formula & method & remark & push-out rate per path for descending the step at 25 °C [s⁻¹] & push-out rate per path for descending the step at 100 °C [s⁻¹] & push-out rate per path for descending the step at 250 °C [s⁻¹] & push-out rate per path for descending the step at 400 °C [s⁻¹] \\
\hline
isolated Al adatom at an Bi-alloyed A-type step edge on Al(111) (Bi in alternate edge sites) & transition-state theory on r2SCAN+rVV10 & this method missed its lab check on barriers; the adatom is metastable, as it's lower once it enters or rearranges the surface; the added element's arrangement is assumed; the prefactor is assumed, and may be tenfold off; only a scale, as the barrier is under 3 kT & 2e+12 & 2.2e+12 & 2.6e+12 & 2.8e+12 \\